Simulation summary

Ca2HgI4 (R-3m, No. 166), neutral calcium-on-iodine antisite defect (site 1 of 2), cell size N_atoms = 28 by r2SCAN+rVV10 (remark: doubtful) -> net spin magnetic moment per cell 0.333 Bohr magnetons, maximum local spin moment 0.058 Bohr magnetons
ordered GaTe0.25Se0.25S0.5, substitutional antimony impurity at the selenium site in a sheet, sublattice concentration 1/4 by MS1 -> net spin magnetic moment per cell 1 Bohr magnetons, maximum local spin moment 0.188 Bohr magnetons
LiBa2ReN4 (P21/m), Rb substituting for Ba (4-fold site), 1 in 8 by r2SCAN+rVV10 -> net spin magnetic moment per cell 1 Bohr magnetons, maximum local spin moment 0.158 Bohr magnetons
Cs2NaFeBr6 (I4/mmm, No. 139), substitutional rubidium impurity at the cesium site, sublattice concentration 1/6 by r2SCAN+rVV10 (remark: not the ground state) -> net spin magnetic moment per cell 15 Bohr magnetons, maximum local spin moment 4.003 Bohr magnetons
CsNa2Bi (R-3m, No. 166), neutral vacancy on the sodium sublattice, cell size N_atoms = 32 by r2SCAN meta-GGA (remark: doubtful: the moment doesn't fit the electron count, so bands are partly filled on this k-mesh) -> net spin magnetic moment per cell 0.779 Bohr magnetons, maximum local spin moment 0.162 Bohr magnetons
WCl2Br2 (Immm, No. 71), neutral vacancy on the bromine sublattice (site 1 of 2), cell size N_atoms = 30 by SCAN+rVV10 (remark: doubtful) -> net spin magnetic moment per cell 0.043 Bohr magnetons, maximum local spin moment 0.060 Bohr magnetons
Na4NpO5 (I4/m, No. 87), substitutional chlorine impurity at the oxygen site (6-fold site), sublattice concentration 1/20 by DFT (PBEsol) -> net spin magnetic moment per cell 5 Bohr magnetons, maximum local spin moment 1.152 Bohr magnetons
Zr3GeO8 (I-42m, No. 121), substitutional lithium impurity at the germanium site, sublattice concentration 1/4 by r2SCAN meta-GGA -> net spin magnetic moment per cell 3 Bohr magnetons, maximum local spin moment 0.479 Bohr magnetons
spinel Si3N4, substitutional magnesium impurity at the silicon site (6-fold site), Mg doping level: 16.7% by vdW-DF2 (remark: doubtful: the moment doesn't fit the electron count, so bands are partly filled on this k-mesh) -> net spin magnetic moment per cell 1.657 Bohr magnetons, maximum local spin moment 0.196 Bohr magnetons
Mg3VO4 (Pm-3m, No. 221), substitutional molybdenum impurity at the vanadium site, sublattice concentration 1/4 by PBEsol+SOC -> net spin magnetic moment per cell 0.960 Bohr magnetons, maximum local spin moment 2.427 Bohr magnetons, largest orbital moment magnitude on any atom 0.083 Bohr magnetons
CsH2I (Pmmn, No. 59), substitutional tellurium impurity at the iodine site, sublattice concentration 1/8 by rSCAN -> net spin magnetic moment per cell 1 Bohr magnetons, maximum local spin moment 0.442 Bohr magnetons
Rb2SnAs2 (Ibam, No. 72), substitutional gallium impurity at the tin site, Ga doping level: 10% by r2SCAN meta-GGA -> net spin magnetic moment per cell 0.953 Bohr magnetons, maximum local spin moment 0.101 Bohr magnetons
chalcopyrite AgInSe2, substitutional niobium impurity at the indium site, sublattice concentration 1/8 by MS0 -> net spin magnetic moment per cell 1.926 Bohr magnetons, maximum local spin moment 1.302 Bohr magnetons
Na2CdPbO4 (P2/m), neutral Na vacancy (site 2 of 2), 32-atom cell by r2SCAN+rVV10 -> net spin magnetic moment per cell 1 Bohr magnetons, maximum local spin moment 0.128 Bohr magnetons
La2PbCl2 (P-3m1, No. 164), neutral vacancy on the chlorine sublattice, cell size N_atoms = 30 by DFT-LDA (remark: doubtful) -> net spin magnetic moment per cell 0.107 Bohr magnetons, maximum local spin moment 0.005 Bohr magnetons
NiBF5 (C2/c) by r2SCAN meta-GGA -> net spin magnetic moment per cell 8 Bohr magnetons, maximum local spin moment 1.767 Bohr magnetons
TiSi2C3 (Cm), neutral C vacancy (site 2 of 6), 48-atom cell by r2SCAN meta-GGA -> net spin magnetic moment per cell 2 Bohr magnetons, maximum local spin moment 0.421 Bohr magnetons
Zn3Ga2Si3N8 (Cmm2, No. 35), substitutional antimony impurity at the zinc site (4-fold site), sublattice concentration 1/6 by r2SCAN meta-GGA -> net spin magnetic moment per cell 0.926 Bohr magnetons, maximum local spin moment 0.126 Bohr magnetons
ordered Mg0.25Cd0.75Po (I-42m, No. 121), substitutional silver impurity at the magnesium site, sublattice concentration 1/4 by HSE06 hybrid DFT (remark: doubtful) -> net spin magnetic moment per cell 1 Bohr magnetons
In6AlP5Sb2 (R3m, No. 160), neutral vacancy on the antimony sublattice (next to 1 Al and 3 In), cell size N_atoms = 42 by TM (remark: doubtful: the moment doesn't fit the electron count, so bands are partly filled on this k-mesh) -> net spin magnetic moment per cell 0.645 Bohr magnetons, maximum local spin moment 0.087 Bohr magnetons
Al3NP2 (P3m1), neutral P vacancy (site 1 of 4), 48-atom cell by DFT-LDA (remark: doubtful) -> net spin magnetic moment per cell 0.076 Bohr magnetons, maximum local spin moment 0.005 Bohr magnetons
Ruddlesden-Popper Sr2TiO4, substitutional phosphorus impurity at the oxygen site (next to 2 Ti), sublattice concentration 1/20 by r2SCAN meta-GGA -> net spin magnetic moment per cell 1 Bohr magnetons, maximum local spin moment 0.318 Bohr magnetons
Co25Pb2 (R-3m), far pair by DFT (PBEsol) (remark: doubtful) -> net spin magnetic moment per cell 38.28 Bohr magnetons, pairwise interaction energy ΔE_int (positive = repulsive) 0.001 eV
alpha-NiMoO4, substitutional niobium impurity at the molybdenum site (site 1 of 2), sublattice concentration 1/4 by r2SCAN+rVV10 -> net spin magnetic moment per cell 7 Bohr magnetons, maximum local spin moment 1.636 Bohr magnetons
Ag2PbGeS4 (Ama2, No. 40), substitutional bromine impurity at the sulfur site (site 3 of 3), Br doping level: 12.5% by DFT-LDA -> net spin magnetic moment per cell 0.990 Bohr magnetons, maximum local spin moment 0.144 Bohr magnetons
YSc2Ga3N6 (C2/m, No. 12), neutral vacancy on the gallium sublattice (site 1 of 2), cell size N_atoms = 36 by DSH (remark: doubtful) -> net spin magnetic moment per cell 3 Bohr magnetons
Ti3Ni13 (P-6m2, No. 187), substitutional cobalt impurity at the nickel site (next to 8 Ni and 4 Ti), sublattice concentration 1/39 by DFT (PBEsol) (remark: doubtful) -> net spin magnetic moment per cell 7.743 Bohr magnetons
CaMo6Te6 (P-6), neutral Te interstitial, 26-atom cell by r2SCAN meta-GGA (remark: doubtful: the moment doesn't fit the electron count, so bands are partly filled on this k-mesh) -> net spin magnetic moment per cell 1.333 Bohr magnetons, maximum local spin moment 0.750 Bohr magnetons
Li3IrO4 (P-1, No. 2), neutral iridium-on-lithium antisite defect (site 2 of 2), cell size N_atoms = 32 by LAK (remark: doubtful: the moment doesn't fit the electron count, so bands are partly filled on this k-mesh) -> net spin magnetic moment per cell 1.038 Bohr magnetons, maximum local spin moment 1.169 Bohr magnetons
La2ZnCrO6 (R-3, No. 148), neutral vacancy on the chromium sublattice, cell size N_atoms = 40 by r2SCAN+rVV10 -> net spin magnetic moment per cell 2 Bohr magnetons, maximum local spin moment 0.830 Bohr magnetons
Na3Mg2BiO6 (C2/m, No. 12), neutral bismuth-on-magnesium antisite defect, cell size N_atoms = 36 by r2SCAN meta-GGA -> net spin magnetic moment per cell 1 Bohr magnetons, maximum local spin moment 0.154 Bohr magnetons
MoFePt14 (P4/mmm, No. 123), neutral molybdenum-on-platinum antisite defect (site 3 of 5), cell size N_atoms = 32 by r2SCAN meta-GGA (remark: doubtful) -> net spin magnetic moment per cell 10.39 Bohr magnetons